First-principles data

When a neutral Bi vacancy in SrCuBiS3 (Cmcm) (36-atom cell) is calculated with SCAN+rVV10, the net spin moment of the cell is 3 μB and the largest spin moment on one atom is 0.285 μB.
When a neutral S vacancy in BSF (Amm2) (24-atom cell, from the pure elements) is calculated with PET-OMat-S+D3(BJ) (machine-learned potential) (remark: doubtful: the cell, or its vacuum, may be too small for this result), the defect formation energy is 3.82 eV.
We ran SevenNet-l3i5 (machine-learned potential) on K2MgGeS4 (C2) and found that its energy of formation is -1.05 eV per atom.
We ran PBEsol on a neutral As vacancy in PtAs (P-3m1) (36-atom cell, As-rich) and found that its defect formation energy is 2.76 eV.
When Ta₄Rh₃ (P6/mmm) is calculated with r2SCAN, the lattice constant a is 5.137 Å and the lattice constant c is 4.948 Å.
We ran HSE06 on the Cd₂SSe(110) surface (I4₁/amd) (5.9 Å film) (remark: doubtful: this k-mesh is coarse for a metal) and found that its work function is 5.14 eV.
We ran HSE06 on Ti6GaC (R-3) and found that its density of states within about 0.2 eV of the Fermi level is 0.539 states/eV per atom.
When Y₂ScInN₄ (Pmm2) is calculated with vdW-DF3-opt2, the mean electron mass is 0.26 electron masses.
When a neutral Ag vacancy in NiAgAl₃ (P3m1) (45-atom cell, from the pure elements) is calculated with PBEsol, the defect formation energy is 0.63 eV.
We ran MVS on an As dopant on a S site (site 6 of 6) in HfTiPtS₆ (P3m1) (1 in 24) (remark: doubtful: the moment doesn't fit the electron count, so bands are partly filled on this k-mesh) and found that its net spin moment of the cell is 0.750 μB and its largest spin moment on one atom is 0.156 μB.
When MnPd2Al4 (C2/m) is calculated with PBEsol, the volume is 14.8 Å³ per atom.
When the delafossite YCuO₂(10-10) surface (R-3m) (5.1 Å film) is calculated with PET-MAD-S 1.6 (machine-learned potential), the surface energy is 2.01 J/m².
When a neutral Ti vacancy in Sr₄TaTi₃O₁₂ (Im-3m) (40-atom cell) is calculated with r2SCAN, the mean outward shift of the defect site's first shell of neighbours is 0.102 Å and the largest shift of a host atom is 0.168 Å.
When a neutral Si vacancy (site 2 of 3) in NbTi₃Si₃Ge (Pm) (32-atom cell, from the pure elements) is calculated with HSE06 (remark: doubtful: it includes the strain energy of another functional's geometry), the defect formation energy is 2.33 eV.
When a Pb dopant on a Sc site (site 1 of 2) in Sc₃InO₆ (R-3) (1 in 12) is calculated with PBEsol, the net spin moment of the cell is 0.996 μB and the largest spin moment on one atom is 0.252 μB.
When a sheet of AsP (C2/m) (1 layer) is calculated with r²SCAN+D3(BJ), the ionization potential is 6.03 eV.